Calculated properties

LDA run on Cd4PbSe5 (Imm2) finished: calculated band gap = 1.10 eV
HSE06 run on AlLaOSi (P6_3mc), at 5 GPa finished: lattice constant a = 4.058 Å, cell parameter along the c axis = 10.50 Å, calculated density = 4.656 g/cm³, mean nearest-neighbour distance = 2.126 Å, shortest Al–neighbor distance in the first coordination shell = 1.807 Å, maximum first-shell Al–neighbour separation r_max = 1.807 Å
optB88-vdW run on CoCuIn (I4mm) finished: V/N = 14.3 Å^3/atom
LDA (VWN) run on PtRh2Sc3 (P4/mmm), -3% biaxial strain in the (001) plane (remark: doubtful: the k-mesh, or the interpolation on it, may be too coarse) finished: DOS near EF (about ±0.2 eV) = 0.416 states/eV per atom
r²SCAN run on Cu2P2O7 (copper(II) diphosphate) (P2_1/c) finished: electron effective mass m* = 2.25 m_0
SCAN run on Bi2SbTi (Cmc2_1), on the lattice of HfBi2Sb finished: DOS near EF (about ±0.2 eV) = 0.569 states/eV per atom
PET-MAD-S 1.6 (machine-learned potential) run on Hg3Mg5S7Se (P3m1) finished: formation energy = -1.10 eV atom⁻¹
PBEsol run on CrFe3Te4 (P-43m), -2% biaxial strain in the (001) plane finished: energy relative to the unstrained structure = 1.790 meV per atom, mean in-plane normal stress in the tension-positive convention = -0.710 GPa
PBEsol+DMFT run on LaMn2NSi2 (Cmmm), -0.5% uniaxial strain along [100] finished: long-time d-shell moment in the paramagnet (maximum over sites) = 1.975 μ_B, largest equal-time local magnetic moment of any d shell = 2.586 μ_B
r²SCAN run on O12Sr4TiZr3 (P4/mmm), at 2 GPa finished: V/N = 13.6 Å^3/atom
PBEsol+SOC run on RhTl8U2 (P4/mmm) finished: net magnetization = 0.36 μB per atom
BEEF-vdW run on CdCuMg3Si2Zn2 (Amm2) finished: calculated band gap = 0.00 eV
HSE12s run on Co5IrSc6 (Cmmm), +1.5% uniaxial strain along [001] finished: net magnetization = 0.15 μB per atom
PBEsol run on In3Rh2Ti3 (P-62m) finished: V/N = 17.2 Å^3/atom
SG4 run on F4Na2Zn (I4/mmm) finished: calculated direct band gap = 5.203 eV
HSE06 run on Mn6ZnSn (P-6m2) (remark: not the ground state; doubtful: it includes the strain energy of another functional's geometry) finished: formation energy = 0.81 eV atom⁻¹